Computed values

Eu2STe [P4/mmm]
functional: PET-OMat-S (machine-learned potential)
lowest optical phonon at the zone centre (negative if imaginary): 43.00 cm⁻¹

GaGe2SbTe5 [P3m1], +1.5% biaxial strain in the (0001) plane
functional: rVV10
lattice constant a: 4.340 Å
lattice constant c: 16.73 Å
density: 5.930 g/cm³
mean distance to the nearest neighbour: 2.986 Å
shortest distance from Ge to its first shell of neighbours: 2.984 Å
longest distance from Ge to its first shell of neighbours: 3.093 Å

PbHgTe2 (lead mercury telluride) [P3m1]
functional: PBE+D3
remark: doubtful: the gap is so narrow that the bands may be inverted
mean electron mass: 0.27 m_e

PbFI, freestanding sheet, biaxial in-plane strain ε = -0.75%
functional: vdW-DF-cx
remark: without LO-TO splitting
top optical phonon: 339 cm-1

BaCaNb2O6 (barium calcium niobium oxide) [P4/mmm]
functional: WC
remark: doubtful
density of states within about 0.2 eV of the Fermi level: 0.243 states/eV per atom

zinc-blende SiSn
functional: SCAN
volume: 27.0 Å³/atom

HTiS2 [Cmcm]
functional: LDA
energy of formation: -1.18 eV/atom

Co2Ni2VSi3 [Pm]
functional: PBE
volume: 11.7 Å³/atom